Within r²SCAN with HSE06 band edges, a missing O atom in Ba2LaTaO6 [No. 12] (crystallographic position 8j, x/a = 0.04, y/b = 0.27, z/c = 0.31) (remark: further charges may be stable) is found to have a number of unpaired electrons in the +2 charge state of 0.00, a number of unpaired electrons in the +1 charge state of 1 and a number of unpaired electrons in the 0 charge state of 0.00.
Within r²SCAN, the (40-1) surface of CaCu2Sn2 [C2/m] (ending in Cu over CaSn2) is found to have an average surface stress (fxx + fyy)/2 (positive in tension) of 0.6 N/m.